Computed values

At the r2SCAN on HSE06 geometries level, a pair made of Y incorporated on the Hf sublattice and the H interstitial in ferroelectric orthorhombic HfO2 (charge -1, spin 1/2, about C1 symmetry, nucleus: O with 4 Hf at 2.10 to 2.27 Å and 1 H at 2.29 Å, 2.29 Å from the atom with the most spin) (remark: this charge is never the stable one; the electron may be partly the host's own; in a test radical the isotropic part was over 25% off the all-electron value) shows a Fermi contact hyperfine coupling a_iso of ¹⁷O of -27.9 MHz and an A_dip(¹⁷O) (A∥ = A_iso + 2A_dip) of -6.21 MHz. According to HSE06 hybrid DFT, Pb incorporated on the Al sublattice in α-Al2O3 (space group R-3c) (charge 0, spin 1/2, about C3 symmetry, nucleus: O with 3 Al at 1.84 to 1.96 Å and 1 Pb at 2.33 Å, 2.33 Å from the atom with the most spin, mean of 3 alike) has a Fermi contact hyperfine coupling a_iso of ¹⁷O of -23.6 MHz, an A_dip(¹⁷O) (A∥ = A_iso + 2A_dip) of -7.69 MHz, a ¹⁷O quadrupole coupling constant of 2.21 MHz, a η_EFG of 0.87, an integrated spin magnetization in the atom's Voronoi volume of 0.044 electrons and a local s-channel spin population (PAW-sphere projection) of 0.003 electrons.